Calculated properties

r2SCAN meta-GGA gives an O atom (bonded to 2 In and 2 Ga; 3.76 Å from the defect) at an O vacancy (charge +2; the missing O was bonded to 4 In; nearest metals In at 2.2 Å, In at 2.4 Å, In at 2.7 Å, In at 2.7 Å and In at 3.3 Å) in a-In-Ga-O (cation ratio In:Ga = 3:1) (remark: such values missed their lab check; a learned potential made the glass; includes a lasting rearrangement of the glass) a ¹⁷O quadrupole coupling C_Q (eQV_zz/h) of -2.29 MHz and an EFG asymmetry parameter η of 0.47.
HSEsol gives Be on C's site next to a vacancy of C in C [Fd-3m] (in its lowest form at each charge) a lowest principal value of the force dipole tensor at defect charge q = -1, Fermi level at the top of the valence band (positive when it dilates the crystal) of -16.5 eV, a middle of the three eigenvalues of the elastic dipole P, charge state q = -1, Fermi level pinned at the VBM, P > 0 for expansion of 5.8 eV and an elastic dipole tensor, max. principal value (q = -1, EF at VBM, > 0 for expansion) of 16.3 eV.
harmonic transition-state theory on optB88-vdW//rev-vdW-DF2 gives the surface reaction Rh(CH2CHCH2)(CO)2(ads) → Rh(CH2CHCH)(CO)2(ads) + H(ads) on Al/Rh-terminated RhAl(110) with 15.8 Rh adatoms per nm² (1.01 nm² cell) (remark: the same calculation in rev-vdW-DF2 missed its lab check on clean surfaces' barriers; may be too fast, as any rise to the separated fragments isn't counted) a log10 of the reaction probability per incident gas molecule at 300 °C of 0.0.
HSE06 ΔSCF predicts that a Si atom (bonded to 2 Si at 2.34 to 2.35 Å and 2 Ge at 2.38 to 2.44 Å; 3.9 Å from the defect's centre; 4.9 Å into the Si0.5Ge0.5 from the interface) at a Si vacancy (charge -2; 7.7 Å into the Si0.5Ge0.5 from the interface) in a stack of fully strained Si0.5Ge0.5 on Si(001) (remark: atoms' shifts narrowly missed their lab check; one small model of the interface; not converged with the cell's size; the frozen core made Si's shifts 12% too large in test molecules) has a XPS binding-energy shift of Si 2p from the same atom's defect-free value of -0.74 eV.
r2SCAN meta-GGA predicts that a Zn atom (bonded to 4 O; 3.16 Å from the defect) at an O vacancy holding one H (charge +1; as H on metal; the missing O was bonded to 3 In; nearest metals In at 2.1 Å, In at 2.2 Å, In at 2.5 Å, Zn at 3.1 Å and Zn at 3.1 Å) in a-In-Zn-O (cation ratio In:Zn = 2:1) (remark: such values missed their lab check; a learned potential made the glass) has a ⁶⁷Zn quadrupole coupling constant (C_Q) of -16.2 MHz and an EFG asymmetry parameter η of 0.45.
HSE06 ΔSCF on r2SCAN+rVV10 geometries predicts that a C atom (in C2H6In; bonded to 3 H and In; one of 2 alike) of reacted InMe3 (split into C2H6In (on O) and CH3 (on Al)) on bare amorphous Al2O3 (coverage 0.90 per nm²) (remark: not checked against measurements; one small patch, and a learned potential made the glass; other products may be lower) has a ΔEB(C 1s) relative to gas-phase TMIn (C bound to 3 H and In) of 0.04 eV.
ωB97X-D3(BJ) gives the reactant adduct in the vapor-phase ligand-exchange step HfH3(CH3O) + AlH3 → HfH4 + AlH2(CH3O) (singlet) a distance between the Hf and O atoms whose bond is broken in the reaction of 1.89 Å, a Hf-O Mayer bond order (bond broken by the reaction) of 1.14, a distance between the Al and H atoms whose bond is broken in the reaction of 1.67 Å, an Al-H Mayer bond order (bond broken by the reaction) of 0.61, a separation of the hafnium and hydrogen atoms between which the reaction forms a bond of 2.11 Å and a Hf–H Mayer BO (bond made in the reaction) of 0.34.
HISS gives an O vacancy near the interface of monoclinic HfO2(001) on amorphous SiO2 (0.8 Å into the monoclinic HfO2 from interface 2) (remark: one site in one model; a lower state of another sort isn't counted; the same calculation in HSE06 missed its lab check) a (+2/+1) charge transition level above the VBM of monoclinic HfO2 of 4.23 eV.
PBEsol on HSE06 geometries gives a pair made of a substitutional Ta impurity at the Hf site and a substitutional Sr impurity at the Hf site in m-HfO2 (charge 0, spin 1/2, about C1 symmetry, nucleus: O with 1 O at 2.08 Å and 4 Hf at 2.19 to 2.46 Å, 2.08 Å from the atom with the most spin) an isotropic ¹⁷O hyperfine constant A_iso of -59.5 MHz, an electron–nuclear dipolar coupling constant T for ¹⁷O (A∥ = A_iso + 2T) of -62.5 MHz, a ¹⁷O quadrupole coupling constant of -5.65 MHz and a net spin within the atom's Voronoi cell of 0.396 electrons.
DFT (PBEsol) gives polar orthorhombic HfO2 with Ti substituting for 12.5% of the cations (clamped to the polar phase's (111) plane at 0% biaxial strain, in its own lowest orientation, one quasi-random Hf28Ti4O64 cell) (remark: not checked against measurements) a relative energy (polar Pca2_1 film = 0) of 0.0 meV per formula unit.
ωB97X-D3(BJ) gives the gas-phase protolysis transition state [TaBr5···HN(CH3)2]‡ leading to Ta(N(CH3)2)Br4 + HBr (singlet path) a bond-breaking Ta···Br distance of 3.88 Å, a Mayer bond order of the breaking Ta–Br bond of 0.17, a bond-breaking H···N distance of 1.10 Å, a Mayer bond order of the breaking H–N bond of 0.67, a Ta-N distance (forming bond) of 2.19 Å and a Mayer bond order of the forming Ta-N bond of 0.67.
r2SCAN meta-GGA gives an O atom (bonded to 1 Ga and 3 Zn; 3.94 Å from the defect) at an O vacancy holding two H (charge +2; as one H on metal and a hydroxyl; the missing O was bonded to 1 Ga and 3 Zn; nearest metals Ga at 1.7 Å, Zn at 2.3 Å, Zn at 2.8 Å, Zn at 3.0 Å and Zn at 3.4 Å) in a-Ga-Zn-O (cation ratio Ga:Zn = 1:2) (remark: such values missed their lab check; a learned potential made the glass) a ¹⁷O quadrupole coupling C_Q (eQV_zz/h) of 2.69 MHz and an EFG asymmetry parameter η of 0.79.
rev-vdW-DF2 predicts that a single O adatom on clean GaAs(110) (remark: the same calculation in r2SCAN+rVV10 missed its lab check on barriers; the saddle lies beneath the surface) has a ΔE_hop, easy direction of 1.664 eV and an activation energy for surface diffusion by hopping, second-lowest-barrier direction of 1.835 eV.
DFT (PBEsol) predicts that one Fe atom adsorbed on α-cristobalite SiO2(101) with a surface F density of 4.9 nm⁻² (unreacted with the surface) (remark: the same calculation in r2SCAN+rVV10 missed its lab check) has an adatom binding energy Eb, free-atom reference (positive = bound) of 0.09 eV.
HSE06 ΔSCF on r2SCAN geometries gives C on N's site next to Y on Al's site in wurtzite AlN [P63mc] (charge +3, atom: Al with 4 N at 1.81 to 2.28 Å and 1 C at 1.99 Å, 2.0 Å from the defect) (remark: such values missed their lab check, which had only other elements; an unsure alignment) an EB(Al 2p) − EB(Al 2p, perfect crystal) of 1.74 eV.
r2SCAN meta-GGA gives an O atom (bonded to 2 In and 2 Ga; 3.75 Å from the defect) at an O vacancy holding two H (charge +2; as one H on metal and a hydroxyl; the missing O was bonded to 2 In and 1 Ga; nearest metals Ga at 1.9 Å, In at 2.7 Å, Ga at 3.0 Å, Ga at 3.2 Å and In at 3.4 Å) in a-In-Ga-O (cation ratio In:Ga = 1:2) (remark: such values missed their lab check; a learned potential made the glass) a ¹⁷O quadrupole coupling C_Q (eQV_zz/h) of 3.31 MHz and an EFG asymmetry parameter η of 0.86.
ωB97M-V//ωB97X-D3(BJ) predicts that the gas-phase protolysis SiH2I2 + PH3 → PH2SiHI2 + H2 has a heat of reaction ΔH at 298 K of -11.5 kJ mol⁻¹, a reaction free energy ΔG at 100 °C and 1 bar of -1.7 kJ mol⁻¹, a reaction free energy ΔG at 200 °C and 1 bar of 0.6 kJ mol⁻¹, a reaction free energy ΔG at 300 °C and 1 bar of 2.5 kJ mol⁻¹ and a reaction free energy ΔG at 400 °C and 1 bar of 4.3 kJ mol⁻¹.
ωB97M-V//ωB97X-D3(BJ) gives the product complex of the vapor-phase ligand redistribution MoH3Cl2 + SiH4 → MoH4Cl + SiH3Cl (doublet) (remark: not checked against measurements) an enthalpy at 298 K with respect to the infinitely separated reactants of -8.2 kJ mol⁻¹.
rev-vdW-DF2//r2SCAN+rVV10 gives CF2 on the clean TiO2-terminated tetragonal SrTiO3(001) surface (coverage 0.83 per nm², reacted: split into CF (on O and Ti) and F (on Sr and Ti), 1 C-F bond opened) (remark: not checked against measurements; the real surface's reconstruction is left out; other products may be lower) a ΔE_ads, reactive, from the gas phase (exothermic < 0) of -3.35 eV.
DD-r2SCAN gives a substitutional C impurity at the La site in hexagonal La2O3 [P-3m1] (net spin 1 μB at charge 0 and 0 μB at charge -1, in a metastable form at charge 0) (remark: it has rearranged away from the named sites; one charge is never the lowest (negative U); one vibration describes it poorly; the host also self-traps holes; such barriers missed their lab check, and real ones can be far lower) an Eb (Marcus), hole capture, q = -1 of 0.17 eV.
r2SCAN+rVV10//rev-vdW-DF2 predicts that AlHI* dissociating to AlH* + I* on Al/Cu-terminated θ-CuAl2(101) (remark: the same calculation in rev-vdW-DF2 missed its lab check) has an Ea from the adsorbed reactant of 0.17 eV.
harmonic transition-state theory on RPBE//rev-vdW-DF2 gives the reaction SiHCl3* → SiHCl2* + Cl* on Ru/Si-terminated CsCl-type RuSi(110) precovered with 7.2 Cl per nm² (0.97 nm² cell) (remark: the surface itself rearranges; the layer rearranges into a higher form than its reference, and a lower one may exist; DFT didn't follow the whole path) a log₁₀ of the reaction probability per gas-surface collision at 300 °C, without blocking by the layer of -31.1.
r2SCAN+rVV10 predicts that a vacant O site near the amorphous HfO2/monolayer MoS2 interface (6.1 Å into the amorphous HfO2 from interface 2, at a site bonded to 3 Hf, Fermi level at the VBM of monolayer MoS2, against O2 molecules) (remark: one site in one model; not converged with the cell's size; a lower structure may be missing; not checked against measurements) has a defect formation energy E_f for q = +2 of 0.58 eV.
G0W0@ωB97X-D3(BJ)//ωB97X-D3(BJ) gives gaseous Ir(MeCp)(C2H4) (name: (ethylene)(methylcyclopentadienyl)iridium) (remark: not checked against measurements) an ionization energy of occupied level 19, counted from the highest, degenerate levels grouped of 24.2 eV and an ionization energy of occupied level 20, counted from the highest, degenerate levels grouped of 27.4 eV.